Formula, Symmetry, System, Theory, Remark, Result
C10H10N4, P-1, -, r2SCAN+rVV10, -, electron density of states mass 4.8 m_e; effective density of conduction states at 300 K 2.6e+20 per cm³; distance to the next conduction band 0.21 eV; hole mass 16 m_e; hole density of states mass 11 m_e; effective density of valence states at 300 K 9.3e+20 per cm³
SrCu4BiP2, P4/mmm, -, r2SCAN meta-GGA, -, nearest neighbours (Cu–P) 2.27 Å; nearest neighbours (Cu–Bi) 2.81 Å; nearest neighbours (Sr–P) 3.23 Å
C16H19NO3, P-1, -, r2SCAN+rVV10 shifted to the HSE06 gap, -, refractive index at 589 nm (at 53° from b) 1.60; refractive index at 589 nm (at 37° from b) 1.73; refractive index at 589 nm (at 11° from a) 1.80
SrMnF6, R-3m, -, r2SCAN + SOC, -, magnetic anisotropy constant -0.085 MJ/m³; magnetic anisotropy energy -0.052 meV per magnetic atom; spin magnetisation 0.35 T
ZrCu3, Fm-3m, -, r2SCAN meta-GGA, -, "electrons per atom (filled shells, Zr 4d) 3.5; band centre from the Fermi level (filled shells, Zr 4d) -2.35 eV; electrons per atom (filled shells, Cu 3d) 9.7; band centre from the Fermi level (filled shells, Cu 3d) -3.11 eV"
La5Co3, P-1, -, r2SCAN meta-GGA, -, net magnetic moment 0.00 μB per atom
Ba2Pd3AuGe4, P-4m2, -, r2SCAN meta-GGA, -, states at Fermi level with spin-orbit coupling 0.50 per eV per atom
RaZnAm2S5, I4/mcm, -, r2SCAN meta-GGA, -, calculated whole band gap of the insulating spin 2.78 eV
Ba3Au2Ga2, Immm, -, r2SCAN meta-GGA, -, permittivity at 633 nm (ε1) -7.3; permittivity at 633 nm (ε2) 12
CsK2Br3, P-3m1, -, HSE06 hybrid DFT, -, calculated least direct gap 5.55 eV; calculated band gap with spin-orbit coupling 5.38 eV; calculated least direct gap with spin-orbit coupling 5.38 eV
Mg2CuGa2, C2/m, -, r2SCAN meta-GGA, -, absorption of a small sphere in water (400 to 700 nm) 11 μm²/μm³; absorption of a small sphere in water (700 to 1350 nm) 4.1 μm²/μm³
Ca5Cr3O12Cl, P63, -, r2SCAN+U, -, effective density of valence states at 300 K 6.6e+20 per cm³; distance to the next valence band of its spin 0.00 eV; distance to the valence top of the other spin 0.03 eV
La3Cu2Ge3, Cmcm, -, r2SCAN meta-GGA, -, mean Bader basin volume (La) 23.7 Å³; mean Bader basin volume (Cu) 18.2 Å³; mean Bader basin volume (Ge) 26.3 Å³
Sr7Sb3N2, I4/mmm, -, r2SCAN+rVV10, -, resistivity times mean free path along worst axis 224 ×10⁻¹⁶ Ω m²
Hf2RuPt5, Pbam, -, r2SCAN meta-GGA, -, unscreened plasma energy of free electrons 3.50 eV; least unscreened plasma energy over polarisations 3.36 eV; lowest plasmon 13.52 eV; sunlight absorbed by an opaque piece 46 %; daylight through a 10 nm film 18 %; width of hyperbolic range 0.00 eV
Nb3Ag2, I4/mmm, -, r2SCAN meta-GGA, -, volume 17.7 Å³ per atom
Mg8AgAu2, Immm, -, r2SCAN meta-GGA, "metallic, and in good metals electrons carry most of the heat", bulk over shear modulus 3.44; longitudinal sound speed 3.95 km/s; transverse sound speed 1.81 km/s; mean sound speed 2.04 km/s; Debye temperature 225 K; minimum lattice thermal conductivity 0.58 W/(m K)
Na2LiI2Br, Cmc21, -, r2SCAN shifted to the HSE06 gap + SOC, -, onset of direct absorption at 1 per μm 4.80 eV; calculated onset above band gap 0.07 eV; onset of direct absorption at 10 per μm 5.90 eV; direct absorption at 589 nm 0.00 per μm; efficiency of an ideal solar cell 0.5 μm thick by direct absorption 0.0 %
NbFe4Ru, F-43m, -, r2SCAN meta-GGA, -, states at the Fermi level 0.77 per eV per atom
C10H16Ag2Br4N4, P21/c, -, r2SCAN+rVV10, -, energy above hull 219 meV/atom; cohesive energy 4.23 eV/atom; density 2.77 g/cm³
YScNi4, F-43m, -, r2SCAN meta-GGA, -, field gradient Vzz (Y) 0.00 ×10²¹ V/m²; field gradient Vzz (Sc) 0.00 ×10²¹ V/m²; field gradient Vzz (Ni) -3.78 ×10²¹ V/m²; field gradient's asymmetry (Ni) 0.00; quadrupole coupling size (Ni) 14.8 MHz; highest NQR line (Ni) 7.41 MHz
ordered BCl2I, Pm, -, r2SCAN+rVV10, -, volume 31.6 Å³ per atom
Ca3CuSn3, C2/m, -, r2SCAN meta-GGA, -, bulk modulus 48 GPa
Cs3LaSm2Te6, C2/m, -, r2SCAN+rVV10, -, volume 41.0 Å³ per atom
Cs2RbEuF6, P21/c, -, r2SCAN meta-GGA, -, site moments (Eu) 5.87 μB
La2Cu4Ga3Sn, P-4m2, -, r2SCAN meta-GGA, "metallic, and in good metals electrons carry most of the heat", bulk over shear modulus 2.10; longitudinal sound speed 4.46 km/s; transverse sound speed 2.40 km/s; mean sound speed 2.68 km/s; Debye temperature 299 K; minimum lattice thermal conductivity 0.72 W/(m K)
Ca2AgZn, P4/mmm, -, r2SCAN meta-GGA, -, field gradient Vzz (Zn) -0.35 ×10²¹ V/m²; field gradient's asymmetry (Zn) 0.00; quadrupole coupling size (Zn) 1.02 MHz; highest NQR line (Zn) 0.306 MHz
KTl2Sn2Br7, Imm2, 119Sn Mössbauer parameters, r2SCAN+rVV10, -, isomer shift against CaSnO3 or SnO2 (Sn) 3.77 mm/s; quadrupole splitting (Sn) 0.73 mm/s; field gradient Vzz (Sn) -8.26 ×10²¹ V/m²; field gradient's asymmetry (Sn) 0.63
CaHf2Pt2, I4/mmm, -, r2SCAN meta-GGA, -, width of hyperbolic range 0.00 eV; mean interband ε2 from 800 to 2500 nm 31
Zn2MoO4(TeO3), P21, -, r2SCAN shifted to the HSE06 gap, -, refractive index at long wavelengths 2.00; electronic permittivity 4.00; refractive index at 589 nm 2.05; birefringence at long wavelengths 0.025; birefringence at 589 nm 0.030; Abbe number 27
Ba4GaBi4, P42/nmc, -, r2SCAN+rVV10, -, mean Bader basin volume (Ba) 31.6 Å³; mean Bader basin volume (Ga) 20.2 Å³; mean Bader basin volume (Bi) 55.9 Å³
K2LaAcTe4, P2/m, -, r2SCAN shifted to the HSE06 gap + SOC, -, refractive index at long wavelengths 2.40; electronic permittivity 5.76; refractive index at 589 nm 2.68; birefringence at long wavelengths 0.144; birefringence at 589 nm 0.247; onset of direct absorption at 1 per μm 2.50 eV